We ran ωB97M-V//ωB97X-D3(BJ) on gaseous SnCl3(NEt2) (name: trichloro(diethylamido)tin) and found that its weight of Cl-centered 3p orbitals in the relaxed anion's excess-electron orbital is 36 %, its weight of Sn-centered 5s orbitals in the relaxed anion's excess-electron orbital is 30 %, its weight of Sn-centered 5p orbitals in the relaxed anion's excess-electron orbital is 18 %, its weight of N-centered 2p orbitals in the relaxed anion's excess-electron orbital is 9 % and its RMS radius of the excess-electron orbital in the relaxed anion is 2.3 Å.
We ran ωB97M-V//ωB97X-D3(BJ) on gaseous Si(CH2Ph)Cl3 (name: (benzyl)trichlorosilane) and found that its weight of Cl-centered 3p orbitals in the relaxed anion's excess-electron orbital is 35 %, its weight of Si-centered 3p orbitals in the relaxed anion's excess-electron orbital is 30 %, its weight of Si-centered 3s orbitals in the relaxed anion's excess-electron orbital is 25 %, its proportion of the added electron's orbital lying outside the occupied shells of the free atoms at the optimized anion geometry is 5 % and its RMS radius of the excess-electron orbital in the relaxed anion is 2.1 Å.
When gaseous SnCl3(O2CH) (name: trichloro(formato)tin) is calculated with ωB97M-V//ωB97X-D3(BJ), the weight of Cl-centered 3p orbitals in the relaxed anion's excess-electron orbital is 43 %, the weight of Sn-centered 5s orbitals in the relaxed anion's excess-electron orbital is 33 %, the weight of Sn-centered 5p orbitals in the relaxed anion's excess-electron orbital is 15 % and the RMS radius of the excess-electron orbital in the relaxed anion is 2.3 Å.
When gaseous SnFCl3 (name: trichlorofluorotin) is calculated with ωB97M-V//ωB97X-D3(BJ), the weight of Cl-centered 3p orbitals in the relaxed anion's excess-electron orbital is 47 %, the weight of Sn-centered 5s orbitals in the relaxed anion's excess-electron orbital is 37 %, the weight of Sn-centered 5p orbitals in the relaxed anion's excess-electron orbital is 9 % and the RMS radius of the excess-electron orbital in the relaxed anion is 2.3 Å.
When gaseous SOCl (name: chlorooxosulfur) is calculated with ωB97M-V//ωB97X-D3(BJ) (remark: a ground state's spin is unsure), the weight of Cl-centered 3p orbitals in the relaxed anion's excess-electron orbital is 86 %, the weight of S-centered 3p orbitals in the relaxed anion's excess-electron orbital is 10 % and the RMS radius of the excess-electron orbital in the relaxed anion is 1.6 Å.
When gaseous SeCl4 (name: selenium tetrachloride) is calculated with ωB97M-V//ωB97X-D3(BJ), the weight of Cl-centered 3p orbitals in the relaxed anion's excess-electron orbital is 55 %, the weight of Se-centered 4p orbitals in the relaxed anion's excess-electron orbital is 38 %, the weight of Se-centered 4s orbitals in the relaxed anion's excess-electron orbital is 5 % and the RMS radius of the excess-electron orbital in the relaxed anion is 2.2 Å.
When gaseous Ge(CH2tBu)Cl3 (name: trichloro(neopentyl)germane) is calculated with ωB97M-V//ωB97X-D3(BJ), the weight of Cl-centered 3p orbitals in the relaxed anion's excess-electron orbital is 38 %, the weight of Ge-centered 4s orbitals in the relaxed anion's excess-electron orbital is 24 %, the weight of Ge-centered 4p orbitals in the relaxed anion's excess-electron orbital is 24 %, the weight of C-centered 2p orbitals in the relaxed anion's excess-electron orbital is 7 % and the RMS radius of the excess-electron orbital in the relaxed anion is 2.2 Å.